Pt5S2Se3Te5 in #156, phosphorus replacing tellurium (site 4 of 5), site fraction 1/15 by optB88-vdW -> density of electronic states g(E) within roughly 0.4 eV on either side of the Fermi level 0.295 states/eV per atom
Ti2Ni3Cu in P-3m1 by vdW-DF2 -> density of electronic states g(E) within roughly 0.4 eV on either side of the Fermi level 0.878 states/eV per atom
CdSiO3 in #148 by r2SCAN -> ΔEf -2.24 eV/atom; vs experiment: CdSiO3 (phase not stated): formation enthalpy -1189 kJ/mol, or -2.465 eV/atom (298 K)
Ag2CuAl2 (11-20) surface in #160, film 8.6 angstroms in thickness by PBEsol -> surface energy σ 1.20 J/m2